First-principles data

We ran HSE06 hybrid DFT on a defect pair of substitutional nitrogen on the oxygen site and substitutional magnesium on the indium site in bixbyite In2O3 (Ia-3) (net charge +1, electron spin 1/2, host In site with 6 bonds to O averaging 2.19 Å, symmetry close to C1) and found that its net spin on all the In atoms is 0.00 electrons, its net spin on all the Mg atoms is 0.01 electrons, its net spin on all the N atoms is 0.68 electrons and its net spin on all the O atoms is 0.31 electrons. When indium on the phosphorus site in InP (defect charge +1, electron spin 3/2, local symmetry close to Td) is calculated with DD-PBE0 on HSE06 geometries, the net spin on all the In atoms is 1.92 electrons and the net spin on all the P atoms is 1.08 electrons.